[PBEsol] K2HgO2 (space group I4/mmm), Al substituting for Hg, 1 in 5: net spin magnetization integrated over the cell = 1 μB, maximum local spin moment = 0.076 μB
[rev-vdW-DF2] ordered GaSe0.5S0.5 (space group R3m, no. 160), Cl incorporated on the S sublattice (Cl_S) (site 1 of 2), 1 in 8 (remark: doubtful: the moment doesn't fit the electron count, so bands are partly filled on this k-mesh): net spin magnetization integrated over the cell = 0.704 μB, maximum local spin moment = 0.052 μB
[r²SCAN] ScBiAl2O6 (space group R3, no. 146), Sn incorporated on the Bi sublattice (Sn_Bi), 1 in 4: net spin magnetization integrated over the cell = 0.999 μB, maximum local spin moment = 0.363 μB
[LDA] Y2PF3 (space group Cmmm, no. 65), neutral P monovacancy (V_P), 24-atom cell (remark: doubtful: the moment doesn't fit the electron count, so bands are partly filled on this k-mesh): net spin magnetization integrated over the cell = 0.555 μB, maximum local spin moment = 0.037 μB
[LDA] ilmenite MgSnO3, Na incorporated on the Mg sublattice (Na_Mg), 1 in 8: net spin magnetization integrated over the cell = 0.999 μB, maximum local spin moment = 0.101 μB
[WC] Hg2Zn3S2Se3 (space group Cm, no. 8), Al incorporated on the Hg sublattice (Al_Hg) (next to 3 S and 1 Se), 1 in 6 (remark: doubtful): net spin magnetization integrated over the cell = 0.008 μB, maximum local spin moment = 0.001 μB
[PBE] In2GaAl3P6 (space group Cm), neutral P vacancy (site 4 of 4), 36-atom cell (remark: doubtful): net spin magnetization integrated over the cell = 0.443 μB, maximum local spin moment = 0.035 μB
[PBEsol] ilmenite-type ZnSnO3 (space group R-3), Cu substituting for Zn, 1 in 8: net spin magnetization integrated over the cell = 0.998 μB, maximum local spin moment = 0.623 μB
[LDA] BaSrTi2O6 (space group Cm), neutral Ti vacancy (site 1 of 2), 30-atom cell: net spin magnetization integrated over the cell = 3.998 μB, maximum local spin moment = 0.452 μB
[mBJ] Ge7Si (space group P3m1), neutral Ge vacancy (site 2 of 7), 32-atom cell (remark: doubtful): net spin magnetization integrated over the cell = 0.000 μB
[PBEsol] 4H-SiC, neutral native C interstitial (C_i), 72-atom cell (remark: doubtful: the moment doesn't fit the electron count, so bands are partly filled on this k-mesh): net spin magnetization integrated over the cell = 0.667 μB, maximum local spin moment = 0.110 μB
[PBEsol+U] ordered Mg0.5Zn0.5O (space group P3m1, no. 156), N incorporated on the O sublattice (N_O) (next to 1 Mg and 3 Zn), under +2.4% of biaxial strain in the (0001) plane, 16.7% N: net spin magnetization integrated over the cell = 1 μB, maximum local spin moment = 0.514 μB